Simulation summary

We ran r²SCAN on La3FeInS7 in P63 and found that its average QTAIM charge of La is 1.95 e, its average QTAIM charge of Fe is 1.08 e, its average QTAIM charge of In is 1.32 e and its average QTAIM charge of S is -1.18 e.
When ZrY₂O₅ in Pnma, no. 62 is calculated with HSE06, the theoretical minimum direct energy gap is 4.70 eV and the theoretical Eg (with SOC) is 4.69 eV.
We ran r2SCAN+rVV10 on PuLaNIBr₂ in C2/m, no. 12 and found that its net magnetic moment μ is 0.0 μ_B/atom.
We ran r2SCAN+U on Mg₂MnP₂O₈ in P2₁/c, no. 14 and found that its single-crystal elastic constant C11 is 168 GPa, its single-crystal elastic constant C12 is 59.9 GPa, its single-crystal elastic constant C13 is 57.9 GPa, its single-crystal elastic constant C22 is 131 GPa, its single-crystal elastic constant C23 is 41.7 GPa and its single-crystal elastic constant C33 is 103 GPa.
We ran r²SCAN on Co₇Fe in P4/mmm, no. 123 and found that its unscreened Drude plasma frequency ħω_p is 7.17 eV, its smallest eigenvalue of the unscreened plasma frequency tensor is 6.95 eV, its energy of the lowest plasmon mode is 12.03 eV, its Q_LSP (−ε′/ε″) at 633 nm is 0.39, its solar absorptivity of the opaque material is 31 % and its visible light transmission (VLT) through a 10 nm film is 22 %.
We ran r2SCAN+U on VTi₂Sr₃O₈ in P-3m1, no. 164 and found that its theoretical minimum direct energy gap is 1.93 eV.
We ran r²SCAN on AlCrIr₂ in P4/mmm, no. 123 and found that its Fermi-level density of states is 0.32 per eV per atom.
When Ta₄Ti₂Ge₃C₃ in C2/c, no. 15 is calculated with r²SCAN, the density of states at the Fermi level with spin-orbit coupling is 0.52 per eV per atom.
When MnCoS₂ in P-4m2, no. 115 is calculated with r2SCAN+rVV10, the normalized volume derivative of the magnetic moment, (V/M)(dM/dV) is 0.18 and the K is 23.1 GPa.
We ran r²SCAN on Zr₅O₂ in C2/c, no. 15 and found that its unscreened Drude plasma frequency ħω_p is 2.00 eV, its smallest eigenvalue of the unscreened plasma frequency tensor is 1.72 eV, its energy of the lowest plasmon mode is 15.04 eV, its solar absorptivity of the opaque material is 46 %, its visible light transmission (VLT) through a 10 nm film is 23 % and its hyperbolic window width is 0.00 eV.
We ran r²SCAN on K2TiSnO4 in Pmmn and found that its effective mass of electrons is 1.10 m0.
When Pd₃NiLa₂Sb₄ in P-4m2, no. 115 is calculated with r²SCAN, the average QTAIM atomic volume of La is 23.4 Å³, the average QTAIM atomic volume of Ni is 16.2 Å³, the average QTAIM atomic volume of Pd is 21.0 Å³ and the average QTAIM atomic volume of Sb is 24.5 Å³.
We ran r2SCAN+rVV10 on C₁₀H₁₆N₆NiO₆ in P2₁/c, no. 14 and found that its me*[010] is 5.0 m0, its electron m* at 14° relative to the a axis is 5.6 m0 and its me* (14° from c*) is 18 m0.
When 3R-Nb₂CS₂ is calculated with r2SCAN+rVV10, the ε″ (interband, 3 eV) is 13 and the ε″ (interband, 5 eV) is 12.
When C14H16N8O4Pt in P-1 is calculated with r2SCAN+rVV10, the shortest C–H bond length is 1.08 Å, the shortest N–N bond length is 1.15 Å, the shortest C–O bond length is 1.22 Å, the shortest C–N bond length is 1.34 Å and the shortest Pt–O bond length is 2.02 Å.
When NpCu₂Cl₆ in P2₁/c, no. 14 is calculated with r2SCAN+rVV10, the net magnetic moment μ is 0.3 μ_B/atom.